Calculated properties

rev-vdW-DF2 with HSE06 band edges gives substitutional C on the In site (CIn) in InAl3As4 (space group P-43m) (ordered alloy, chemical potentials referenced to the elemental phases) (remark: not checked against measurements) a formation energy for EF in the middle of the band gap of 4.10 eV and a most stable charge state with the Fermi level at midgap of 1 e.
HSE06 hybrid DFT gives substitutional Pd on the Al site (PdAl) in In3AlAs4 (space group P-43m) (ordered alloy, chemical potentials referenced to the elemental phases) (remark: a hybrid suits this metal reservoir poorly; not checked against measurements) a formation energy for EF in the middle of the band gap of 2.40 eV, a most stable charge state with the Fermi level at midgap of 0.00 e, an energy of formation for net charge +1 with the electron chemical potential at the VBM of 2.17 eV, an energy of formation for net charge 0 with the electron chemical potential at the VBM of 2.40 eV and an energy of formation for net charge -1 with the electron chemical potential at the VBM of 3.01 eV.
r2SCAN with HSE06 band edges gives Y on Al's site in InAl3P4 (space group P-43m) (an ordered alloy, with the pure elements as reservoirs) (remark: not checked against measurements) a formation energy for EF in the middle of the band gap of -0.30 eV and a most stable charge state with the Fermi level at midgap of 0.00 e.
r2SCAN+rVV10 with HSE06 band edges predicts that interstitial Cu in Al2SbAs (space group P-4m2) (an ordered alloy, with the pure elements as reservoirs) (remark: a lower state may be missing; not checked against measurements) has a formation energy for EF in the middle of the band gap of 1.17 eV and a most stable charge state with the Fermi level at midgap of 1 e.
HSE06 hybrid DFT predicts that substitutional Sc on the Li site (ScLi) in ferroelectric LiNbO3 (space group R3c) (chemical potentials referenced to the elemental phases) (remark: a hybrid suits this metal reservoir poorly; not checked against measurements) has a formation energy for EF in the middle of the band gap of -5.08 eV, a most stable charge state with the Fermi level at midgap of 2 e, an energy of formation for net charge +2 with the electron chemical potential at the VBM of -10.21 eV and an energy of formation for net charge +1 with the electron chemical potential at the VBM of -5.69 eV.
r2SCAN+rVV10 with HSE06 band edges gives substitutional Sb on the Ge site (SbGe) in Ge4Se3S (space group P-1) (ordered alloy, Wyckoff site 2i with 1 S and 2 Se neighbors at an average distance of 2.53 Å, chemical potentials of the pure elements) (remark: not checked against measurements) a formation energy for EF in the middle of the band gap of 0.47 eV and a most stable charge state with the Fermi level at midgap of 1 e.
rev-vdW-DF2 with HSE06 band edges predicts that interstitial Ag (Ag_i) in zincblende ZnTe (chemical potentials referenced to the elemental phases) (remark: a lower state may be missing; not checked against measurements) has a formation energy for EF in the middle of the band gap of 1.49 eV and a most stable charge state with the Fermi level at midgap of 1 e.
rev-vdW-DF2 with HSE06 band edges predicts that interstitial C (C_i) in InAlP2 (space group P-4m2) (chemical potentials referenced to the elemental phases) (remark: a lower state may be missing; not checked against measurements) has a formation energy for EF in the middle of the band gap of 4.29 eV and a most stable charge state with the Fermi level at midgap of 1 e.
r2SCAN+rVV10 with HSE06 band edges gives interstitial Co in monoclinic As2Se3 (space group P21/c) (with chemical potentials relative to the elements of 0 eV for Co) (remark: a lower state may be missing; not checked against measurements) a formation energy for EF in the middle of the band gap of 0.46 eV.
rev-vdW-DF2 with HSE06 band edges gives substitutional Au on the Si site (AuSi) in HfSiO4 (space group I4_1/amd) (chemical potentials referenced to the elemental phases) (remark: not converged with the cell's size; not checked against measurements) a formation energy for EF in the middle of the band gap of 11.17 eV and a most stable charge state with the Fermi level at midgap of -1 e.
r2SCAN with HSE06 band edges predicts that Cd on Dy's site in Dy2O3 (space group Ia-3) (on the 8a site with 6 O neighbours at a mean 2.28 Å, with the pure elements as reservoirs) (remark: the guest's 4f shell is frozen; not checked against measurements) has a formation energy for EF in the middle of the band gap of 6.69 eV and a most stable charge state with the Fermi level at midgap of -1 e.
HSE06 hybrid DFT gives interstitial Mn (Mn_i) in cubic BN (chemical potentials referenced to the elemental phases) (remark: a lower state may be missing; a hybrid suits this metal reservoir poorly; not checked against measurements) a formation energy for EF in the middle of the band gap of 12.02 eV, a most stable charge state with the Fermi level at midgap of 1 e, an energy of formation for net charge +2 with the electron chemical potential at the VBM of 8.25 eV, an energy of formation for net charge +1 with the electron chemical potential at the VBM of 9.12 eV, an energy of formation for net charge 0 with the electron chemical potential at the VBM of 13.89 eV and an energy of formation for net charge -1 with the electron chemical potential at the VBM of 18.88 eV.
r2SCAN+rVV10 with HSE06 band edges gives Sr on Ge's site in α-GeSe (space group Pnma) (with the pure elements as reservoirs) (remark: not checked against measurements) a formation energy for EF in the middle of the band gap of -3.79 eV and a most stable charge state with the Fermi level at midgap of 0.00 e.
HSE06 hybrid DFT predicts that Er on Al's site in AlSb (space group F-43m) (with the pure elements as reservoirs) (remark: the guest's 4f shell is frozen; not checked against measurements) has a formation energy for EF in the middle of the band gap of -0.07 eV, a most stable charge state with the Fermi level at midgap of 0.00 e and an energy of formation for net charge 0 with the electron chemical potential at the VBM of -0.07 eV.
HSE06 hybrid DFT gives substitutional Rh on the Mg site (RhMg) in MgZnSe2 (space group P-4m2) (ordered alloy, chemical potentials referenced to the elemental phases) (remark: a hybrid suits this metal reservoir poorly; not checked against measurements) a formation energy for EF in the middle of the band gap of 3.02 eV, a most stable charge state with the Fermi level at midgap of 0.00 e, an energy of formation for net charge +2 with the electron chemical potential at the VBM of 2.34 eV, an energy of formation for net charge +1 with the electron chemical potential at the VBM of 2.44 eV, an energy of formation for net charge 0 with the electron chemical potential at the VBM of 3.02 eV and an energy of formation for net charge -1 with the electron chemical potential at the VBM of 5.29 eV.
r2SCAN+rVV10 with HSE06 band edges predicts that substitutional Zn on the Sb site (ZnSb) in BiSbTe3 (space group P2/m) (ordered alloy, chemical potentials referenced to the elemental phases) (remark: an unsure finite-size correction; not checked against measurements) has a formation energy for EF in the middle of the band gap of -0.29 eV and a most stable charge state with the Fermi level at midgap of -1 e.
HSE06 hybrid DFT gives interstitial Co in Si2CN4 (space group Aea2) (with the pure elements as reservoirs) (remark: a lower state may be missing; a hybrid suits this metal reservoir poorly; not checked against measurements) a formation energy for EF in the middle of the band gap of 1.67 eV, a most stable charge state with the Fermi level at midgap of 1 e, an energy of formation for net charge +2 with the electron chemical potential at the VBM of -2.96 eV, an energy of formation for net charge +1 with the electron chemical potential at the VBM of -1.22 eV, an energy of formation for net charge 0 with the electron chemical potential at the VBM of 2.41 eV and an energy of formation for net charge -1 with the electron chemical potential at the VBM of 6.27 eV.
rev-vdW-DF2 with HSE06 band edges gives Bi on the Al site in AlGaSb2 (space group P-4m2) (chemically ordered alloy, elemental reservoirs (Δμ_i = 0 for all species)) (remark: not checked against measurements) a formation energy for EF in the middle of the band gap of 1.86 eV and a most stable charge state with the Fermi level at midgap of 1 e.
HSE06 hybrid DFT predicts that substitutional Br on the O site (BrO) in HfZrO4 (space group P2_1) (ordered alloy, substitution at a 2a site surrounded by 2 zirconium, 1 hafnium and 1 oxygen atoms on average 2.21 Å away, atoms exchanged with the pure elemental phases) (remark: not checked against measurements) has a formation energy for EF in the middle of the band gap of 5.74 eV, a most stable charge state with the Fermi level at midgap of 1 e, an energy of formation for net charge +1 with the electron chemical potential at the VBM of 2.87 eV and an energy of formation for net charge 0 with the electron chemical potential at the VBM of 7.87 eV.
rev-vdW-DF2 with HSE06 band edges gives interstitial Ag (Ag_i) in cubic La2O3 (chemical potentials referenced to the elemental phases) (remark: a lower state may be missing; not checked against measurements) a formation energy for EF in the middle of the band gap of 2.39 eV and a most stable charge state with the Fermi level at midgap of 1 e.
HSE06 hybrid DFT predicts that interstitial O in Ga7AlAs8 (space group F-43m) (an ordered alloy, with the pure elements as reservoirs) (remark: a lower state may be missing; not checked against measurements) has a formation energy for EF in the middle of the band gap of -1.38 eV, a most stable charge state with the Fermi level at midgap of 0.00 e, an energy of formation for net charge 0 with the electron chemical potential at the VBM of -1.38 eV and an energy of formation for net charge -2 with the electron chemical potential at the VBM of 1.37 eV.
HSE06 hybrid DFT gives substitutional Se on the O site (SeO) in Y3Al5O12 garnet (chemical potentials referenced to the elemental phases) (remark: not checked against measurements) a formation energy for EF in the middle of the band gap of 6.69 eV, a most stable charge state with the Fermi level at midgap of 0.00 e, an energy of formation for net charge +4 with the electron chemical potential at the VBM of -1.59 eV, an energy of formation for net charge +2 with the electron chemical potential at the VBM of 2.35 eV and an energy of formation for net charge 0 with the electron chemical potential at the VBM of 6.69 eV.
r2SCAN with HSE06 band edges gives Pb on Ga's site in Ga3AlP4 (space group P-43m) (an ordered alloy, with the pure elements as reservoirs) (remark: not checked against measurements) a formation energy for EF in the middle of the band gap of 2.14 eV and a most stable charge state with the Fermi level at midgap of 1 e.
rev-vdW-DF2 with HSE06 band edges predicts that substitutional K on the Y site (KY) in rhombohedral YOF (chemical potentials referenced to the elemental phases) (remark: not checked against measurements) has a formation energy for EF in the middle of the band gap of 5.84 eV and a most stable charge state with the Fermi level at midgap of -2 e.
r2SCAN with HSE06 band edges predicts that interstitial P (P_i) in rhombohedral perovskite LaAlO3 (chemical potentials referenced to the elemental phases) (remark: a lower state may be missing; not checked against measurements) has a formation energy for EF in the middle of the band gap of 6.68 eV and a most stable charge state with the Fermi level at midgap of 3 e.
HSE06 hybrid DFT predicts that interstitial Au in Al7BN8 (space group Cm) (an ordered alloy, with the pure elements as reservoirs) (remark: a lower state may be missing; not checked against measurements) has a formation energy for EF in the middle of the band gap of 4.74 eV, a most stable charge state with the Fermi level at midgap of 1 e, an energy of formation for net charge +1 with the electron chemical potential at the VBM of 2.22 eV, an energy of formation for net charge -1 with the electron chemical potential at the VBM of 9.63 eV, an energy of formation for net charge -2 with the electron chemical potential at the VBM of 14.09 eV and an energy of formation for net charge -3 with the electron chemical potential at the VBM of 18.62 eV.
rev-vdW-DF2 with HSE06 band edges predicts that interstitial Si (Si_i) in Ge4SeS3 (space group P-1) (ordered alloy, chemical potentials referenced to the elemental phases) (remark: a lower state may be missing; not checked against measurements) has a formation energy for EF in the middle of the band gap of 1.88 eV and a most stable charge state with the Fermi level at midgap of 0.00 e.
r2SCAN with HSE06 band edges predicts that substitutional Mn on the Sr site (MnSr) in cubic SrTiO3 (space group Pm-3m) (chemical potentials referenced to the elemental phases) (remark: not checked against measurements) has a formation energy for EF in the middle of the band gap of 3.58 eV and a most stable charge state with the Fermi level at midgap of 1 e.
r2SCAN with HSE06 band edges gives substitutional Rh on the Ga site (RhGa) in luzonite Ga3AlAs4 (space group P-43m) (ordered alloy, chemical potentials referenced to the elemental phases) (remark: not checked against measurements) a formation energy for EF in the middle of the band gap of 1.99 eV and a most stable charge state with the Fermi level at midgap of 0.00 e.
r2SCAN with HSE06 band edges gives substitutional Sr on the Ga site (SrGa) in CuAu-ordered GaAlAs2 (ordered alloy, chemical potentials referenced to the elemental phases) (remark: not converged with the cell's size; not checked against measurements) a formation energy for EF in the middle of the band gap of 0.74 eV and a most stable charge state with the Fermi level at midgap of -1 e.
HSE06 hybrid DFT gives substitutional Ag on the Cd site (AgCd) in sphalerite-type CdTe (chemical potentials referenced to the elemental phases) (remark: not checked against measurements) a formation energy for EF in the middle of the band gap of 1.08 eV, a most stable charge state with the Fermi level at midgap of -1 e, an energy of formation for net charge 0 with the electron chemical potential at the VBM of 1.65 eV and an energy of formation for net charge -1 with the electron chemical potential at the VBM of 1.87 eV.
HSE06 hybrid DFT predicts that substitutional Li on the Bi site (LiBi) in rhombohedral Bi2Se3 (chemical potentials referenced to the elemental phases) (remark: not checked against measurements) has a formation energy for EF in the middle of the band gap of -0.75 eV, a most stable charge state with the Fermi level at midgap of -2 e, an energy of formation for net charge +2 with the electron chemical potential at the VBM of -0.23 eV and an energy of formation for net charge -2 with the electron chemical potential at the VBM of 0.09 eV.